First-principles data

crystal  system  theory  remark  result
substitutional P on the Ni sublattice at the Σ7 (321)/[-111] STGB in CsCl-type NiAl  one solute atom per 0.92 nm²  RPBE  not checked against measurements  energy of the solute at its most stable segregation site minus that on a substitutional site in bulk NiAl -1.39 eV
Ti replacing Al at the coincidence interface of NiAl(110) with O-terminated α-quartz SiO$_{2}$(0001)  one solute atom per 1.74 nm², matched at 15:8 surface cells, rotated by 30°, SiO2 strained by 2.9% and 0.8%  RPBE  not checked against measurements; an idealized interface, with no sites tried inside the SiO2; the partner has distorted  energy of the solute at its most stable segregation site minus that on a substitutional site in bulk NiAl -0.89 eV
P substituting for Ni at the coincidence interface of NiAl(110) with bcc Ta(110)  one solute atom per 0.70 nm², matched at 2:3 surface cells, rotated by 0°, Ta strained by 0.1% and 0.1%  DFT (r2SCAN)  not checked against measurements; an idealized interface, with no sites tried inside the Ta; the solute relaxes over 1 Å off that site  energy of the solute at its most stable segregation site minus that on a substitutional site in bulk NiAl -2.33 eV
P substituting for Ni at the coincidence interface of NiAl(110) with Ta-terminated WC-type TaN(0001)  one solute atom per 1.51 nm², matched at 13:20 surface cells, rotated by 16.1°, TaN strained by 1.5% and -0.6%  DFT (PBEsol)  not checked against measurements; an idealized interface, with no sites tried inside the TaN  energy of the solute at its most stable segregation site minus that on a substitutional site in bulk NiAl -1.91 eV
Ni-site S at the commensurate NiAl(110)/3C-SiC(111) heterointerface, Si-terminated on the SiC side  substituting for Ni 0.6 Å from the interface plane, one solute atom per 1.16 nm², matched at 10:14 surface cells, rotated by 10.9°, SiC strained by 1.4% and -0.6%  DFT (r2SCAN)  not checked against measurements; an idealized interface, with no sites tried inside the SiC; the solute relaxes over 1 Å off that site  solute segregation energy, referenced to a substitutional site in bulk NiAl (negative values favour segregation) -1.85 eV
Si replacing Al at the coincidence interface between NiAl(110) and Ru(0001)  one solute atom per 0.93 nm², matched at 8:15 surface cells, rotated by 30°, Ru strained by -0.2% and -2.2%  DFT (PBEsol)  not checked against measurements; an idealized interface, with no sites tried inside the Ru  energy of the solute at its most stable segregation site minus that on a substitutional site in bulk NiAl -0.22 eV
Si substituting for Al at the coincidence interface of NiAl(110) with two sheets of graphene  one solute atom per 1.04 nm², matched at 9:20 surface cells, rotated by 30°, graphene strained by 0.8% and -1.2%  RPBE+D4  not checked against measurements; an idealized interface, with no sites tried inside the graphene  energy of the solute at its most stable segregation site minus that on a substitutional site in bulk NiAl -0.19 eV